Simulation summary

CuNi3O6 (space group Cmmm) by r2SCAN+U -> magnetic moment per atom 0.1 μB/atom
K4UNb3O12 (space group Im-3m) by r2SCAN+U -> magnetic moment per atom 0.0 μB/atom
CaLaMnCrO6 (space group Pc) by r2SCAN+U -> magnetic moment per atom 0.0 μB/atom
V14MoIr (space group P4/mmm) by r2SCAN meta-GGA -> magnetic moment per atom 0.1 μB/atom
Rb4MnF6 (space group R-3c) by r2SCAN+U -> magnetic moment per atom 0.5 μB/atom
VCrMnGa (space group F-43m) by r2SCAN meta-GGA -> magnetic moment per atom 0.8 μB/atom
RhPt3Cu (space group P21/m) by r2SCAN meta-GGA -> magnetic moment per atom 0.3 μB/atom
CsNiScS3 (space group P21/m) by r2SCAN+rVV10 -> magnetic moment per atom 0.0 μB/atom
Tl2CeU2Se6 (space group C2/m) by r2SCAN+rVV10 -> magnetic moment per atom 0.5 μB/atom
Sc3CoGa2 (space group Pnma) by r2SCAN meta-GGA -> magnetic moment per atom 0.0 μB/atom
YMnInTe3 (space group Pnma) by r2SCAN+rVV10 -> magnetic moment per atom 0.0 μB/atom
FePd2Cu5 (space group Pbam) by r2SCAN meta-GGA -> magnetic moment per atom 0.5 μB/atom
Ce3MnAlS7 (space group P63) by r2SCAN meta-GGA -> magnetic moment per atom 0.0 μB/atom
YMg3Ni7Rh (space group R3m) by r2SCAN meta-GGA -> magnetic moment per atom 0.2 μB/atom
MnTi3Sn2(PO4)6 (space group R3) by r2SCAN+U -> magnetic moment per atom 0.1 μB/atom
CrAl6 (space group Cmcm) by r2SCAN meta-GGA -> magnetic moment per atom 0.0 μB/atom
Cr3Ta8O24 (space group Imm2) by r2SCAN+U -> magnetic moment per atom 0.3 μB/atom
SrGdAuTe3 (space group Cmcm) by r2SCAN+rVV10 -> magnetic moment per atom 0.0 μB/atom
Sr3BiO6 (space group R-3) by r2SCAN meta-GGA -> magnetic moment per atom 0.1 μB/atom
CsCe2Br6 (space group P-31m) by r2SCAN+U -> magnetic moment per atom 0.3 μB/atom
CoFeSbO6 (space group P-31c) by r2SCAN+U -> magnetic moment per atom 0.7 μB/atom
CuFe2(PO4)3 (space group C2/c) by r2SCAN+U -> magnetic moment per atom 0.4 μB/atom
TlCu6O8Br (space group Fm-3m) by r2SCAN meta-GGA -> magnetic moment per atom 0.1 μB/atom
Sr5Cu2Ga (space group I4/mcm) by r2SCAN meta-GGA -> magnetic moment per atom 0.0 μB/atom